First-principles data

| Compound | Space group | System | Method | Remark | Result |
|---|---|---|---|---|---|
| amorphous In-Ga-Zn-O (In:Ga:Zn = 2:1:3) | - | Ga atom (neighbours O at 1.83, 1.93 and 1.93 Å; H at 1.59 Å; nearest metal Zn at 2.80 Å; 1.59 Å from the defect) at an O vacancy holding one H (charge -1; as H on metal; the missing O was bonded to 2 In and 1 Ga; nearest metals Ga at 2.0 Å, In at 2.4 Å, In at 2.4 Å, Zn at 3.1 Å and Ga at 3.1 Å) | LAK on r²SCAN geometries | such values missed their lab check; a learned potential made the glass; it may ionize in a larger cell; metals trap two of the electrons, and in HSE06 such forms are almost never as stable as charge +1; includes a lasting rearrangement of the glass | C_Q (e²qQ/h) of ⁷¹Ga 25.9 MHz; ηQ 0.53 |
| interstitial C at the Σ5 (310)[001] symmetric tilt grain boundary in fcc Cu | - | one C atom per 0.20 nm² of boundary, pulled along its normal at 0 K with the lateral lattice held, 40-site bicrystal 3.6 Å across at its narrowest with boundaries 12 Å apart, strain counted from the clean bicrystal's length, tension positive | DFT (PBEsol) | - | normal stress under 0% tensile strain -2.6 GPa; normal stress under 3% tensile strain 3.0 GPa; normal stress under 6% tensile strain 7.9 GPa; normal stress under 9% tensile strain 11.5 GPa; normal stress under 12% tensile strain 14.2 GPa; normal stress under 15% tensile strain 16.5 GPa |
| the reaction SiClF3* → SiF3* + Cl* on Si/Ti-terminated Ti5Si3(0001) | - | - | r²SCAN+rVV10//rev-vdW-DF2 | the same calculation in rev-vdW-DF2 missed its lab check; run without spin, with rev-vdW-DF2's change with spin added; the program warned about an electronic state | activation energy from the adsorbed reactant 0.60 eV; transition-state energy referenced to the vapor-phase reactant -1.39 eV |
| adsorbed hydrogen atom on a rhodium (211) surface already carrying 1.7 cyclopentadienyl ligands per square nanometer | - | A = 1.78 nm² | r²SCAN+rVV10//rev-vdW-DF2 | the same calculation in rev-vdW-DF2 missed its lab check on clean surfaces; the search may have missed a lower arrangement of the layer; the slab's lower magnetic state isn't used; the clean surface's cell may differ in width | adsorption energy relative to that on the clean surface (positive = destabilized) -0.04 eV |
| clean (110) surface of molybdenum | - | band of the Al-C stretch of CH3 bonded to Al (one mode per cell) at the reacting site after the step AlHMe2 → AlMe2* + H*, simulation cell of 1.1 nm² | r²SCAN+rVV10 | not checked against measurements; the product may have lower forms | infrared band strength per cell for out-of-plane polarisation 13 km/mol |
| initially bare anatase TiO2(001), after adsorbing 10.9 HCl per nm² | - | reaction HCl(g) → HCl(surface, split or whole), 1.28 nm² cell | HSE06//r²SCAN+rVV10 | not checked against measurements; a rebuilt layer, which a real surface needn't reach; the starting surface has a lower form | average reaction energy from zero to this coverage -0.79 eV; incremental reaction energy, averaged from 7.0 per nm² up to this coverage -0.34 eV |
| rs-Zn0.67Mg0.33O doped with 4.17 cat.% Li and compensated by V_O on 2.08% of the O sites | - | zero external stress, random alloy modelled by one Zn30Mg16Li2O47 SQS | HSE06 on r²SCAN+rVV10 geometries | the same calculation in r2SCAN+rVV10 missed its lab check | energy relative to the wurtzite phase 87.4 meV per formula unit |
| ZB GaAs | - | S–vacancy defect pair (S_As–Vac_Ga), lowest-energy configuration for each charge state | HSE06 hybrid DFT | - | relaxation volume in charge state -2 with the Fermi level at the valence band maximum -16.9 Å3; relaxation volume in charge state -2 with the Fermi level at the conduction band minimum -54.4 Å3; dE_f/dε_∥ ((001) biaxial strain, tension positive, charge state -2, EF = E_VBM) 87 meV/%; rate of change of the formation energy with uniaxial-stress tensile strain along [110], q = -2, Fermi energy at the valence band edge, lowest value over orientations 34 meV/%; upper limit over orientations of the formation energy vs. tensile strain slope, uniaxial stress along [110], charge -2, Fermi energy at the valence band edge 51 meV/% |
| MgZnO2 (Pmc21) with Ge replacing 12.5% of the Zn atoms, i.e. 2.6×10²¹ Ge atoms per cm³ | - | ordered alloy host, neutral periodic dopants, undoped r2SCAN lattice kept, Wyckoff site symmetry m, no SOC | LAK on r²SCAN geometries | not checked against measurements; the host is distorted throughout the cell; another form is close in energy, and other methods may prefer it | CB velocity ratio (doped/undoped, corrected for zone folding, at the EF expected for 1 e⁻ per dopant) 0.81; unfolded conduction-band spectral weight at the Fermi level expected for one electron per dopant 78 %; Ge contribution to the conduction band at the energy reached by filling it with one electron per dopant 7.0 %; conduction-band character from the original atom on the dopant site before substitution, at the one-electron-per-dopant Fermi level 4.0 % |
| H transfer to the surface (SiH4* → SiH3* + H*) on the Si-terminated NbSi2(10-12) slab with a preadsorbed I layer of 5.2 atoms nm⁻² | - | A = 1.53 nm² | rev-vdW-DF2 | not checked against measurements; the layer rearranges into a higher form than its reference, and a lower one may exist; an adsorbed state may be short-lived | ΔE_rxn (species adsorbed separately) -0.56 eV |
| non-crystalline SiOₓ of composition x = 1.75 (Si40O70 cell) | - | reaction Si-Si + NH3 → Si-NH2 + H-Si of one molecule with one Si-Si bond, product, at a typical 2.35 Å Si–Si bond, attacked Si bonded to 3 O and 1 Si, leaving Si to 3 O and 1 Si at 102°, 103° and 132° to the bond | r²SCAN+rVV10 | the glass is a bond-switching model; other bonds change too | Bader charge on the attacked Si atom 3.22 e; Bader charge on the leaving Si atom 3.15 e; net Bader charge on the reacting molecule's N -1.67 e; transferred-H Bader charge -0.68 e |
| wurtzite GaN | P63mc, no. 186 | Li–H defect pair (Li_Ga–H_i), lowest-energy configuration for each charge state | HSEsol | not checked against measurements | relaxation volume in charge state +1 with the Fermi level at the valence band maximum 5.6 Å3; relaxation volume in charge state +1 with the Fermi level at the conduction band minimum 11.5 Å3; dE_f/dε_∥ ((001) biaxial strain, tension positive, charge state +1, EF = E_VBM) -124 meV/%; rate of change of the formation energy with uniaxial-stress tensile strain along [100], q = +1, Fermi energy at the valence band edge, lowest value over orientations -49 meV/%; upper limit over orientations of the formation energy vs. tensile strain slope, uniaxial stress along [100], charge +1, Fermi energy at the valence band edge -38 meV/% |
| gas-phase reaction Mo(NH2)2Cl3 + NH3 → Mo(NH2)3Cl2 + HCl | - | - | transition-state theory with Eckart tunneling on PW6B95-D3(BJ)//ωB97X-D3(BJ) | the same calculation in ωB97M-V missed its lab check on rates | log10(k∞/cm³ molecule⁻¹ s⁻¹) at 100 °C -16.0; log10(k∞/cm³ molecule⁻¹ s⁻¹) at 200 °C -15.5; log10(k∞/cm³ molecule⁻¹ s⁻¹) at 300 °C -15.2; log10(k∞/cm³ molecule⁻¹ s⁻¹) at 400 °C -14.9 |
| gaseous GeCl(OCH3)3 | - | - | ωB97X-D3(BJ) | - | permanent dipole moment 0.40 D |
| interface model of orthorhombic Hf0.5Zr0.5O2(100) on a-SiO2 | - | added F atom (bonded to 1 Zr at 2.08 Å and 1 Hf at 2.09 Å with an angle of 113°; 0.3 Å into the orthorhombic Hf0.5Zr0.5O2 from the interface) at an O vacancy with added 2 F (charge +2; 0.3 Å into the orthorhombic Hf0.5Zr0.5O2 from the interface) in a stack | HSE06 ΔSCF | atoms' shifts narrowly missed their lab check; one small model of the interface; the alloy is an ordered stand-in; the defect has rebonded away from its first site | core-level F 1s binding energy (from the valence band maximum of orthorhombic Hf0.5Zr0.5O2, calibrated to one measured line) 682.96 eV |
| diffusion of the pair of substitutional Sn and a vacancy on Si sites along the (114)[1-10] symmetric tilt grain boundary in C11b WSi2 | - | - | RPBE | not checked against measurements | Em along [1-10] 2.74 eV; Em along [22-1] 3.47 eV |